| crystal | system | theory | remark | result |
|---|---|---|---|---|
| H<sub>3</sub>PO<sub>4</sub>-assisted hydrolysis of the Si–O bond in Si(CH<sub>3</sub>)<sub>3</sub>-OH (a low-k organosilicate cluster model) in aqueous solution | 3 added explicit waters, c(etchant) = 1 mol/L, direct no-adduct path instead of the lowest path located | r²SCAN-D4/SMD//B3LYP-D4 | this method missed its lab check | Gibbs energy barrier at 25 °C (largest rise from the reactants or any minimum reached first) 84.6 kJ/mol |
| wet-etch step in which aqueous HF<sub>2</sub>⁻ breaks the Si-H bond of the silicon model cluster SiH(SiH<sub>3</sub>)(OH)-H | associative pathway, 3 additional explicit waters, etchant concentration 1 mol/L | r²SCAN-D4/SMD//B3LYP-D4 | this method missed its lab check | Gibbs energy barrier at 25 °C (largest rise from the reactants or any minimum reached first) 48.1 kJ/mol; log10 of the Eyring rate per bond in s⁻¹ (25 °C, 1 mol/L of etchant) 4.4 |
| aqueous SiF<sub>3</sub>-OSi(OH)F<sub>2</sub> + HF<sub>2</sub>⁻ reaction (Si–O cleavage, SiO<sub>2</sub> cluster model) | explicit solvation by 3 further H2O, 1 mol dm⁻³ etchant, associative mechanism as an alternative to the lowest route found | LC-ωPBE-D3(BJ)/SMD//B3LYP-D4 | this method missed its lab check; rough, as a constrained structure stands in for a saddle | Gibbs energy barrier at 25 °C (largest rise from the reactants or any minimum reached first) 38.7 kJ/mol |
| the aqueous oxidation of the Si-Ge bond of SiH(OH)2-GeH3 (a cluster model of SiGe) by ClO⁻ | 3 further explicit waters, etchant at 1 mol/L, an alternative to the lowest path found, one-step oxidation | ωB97M-V/SMD//B3LYP-D4 | this method missed its lab check; only the oxidant's O transfer was searched, and its Cl transfer may be much faster; ωB97M-V's barriers for Ge and SiGe are far above those from measured etch rates | Gibbs energy barrier at 25 °C (largest rise from the reactants or any minimum reached first) 35.6 kJ/mol |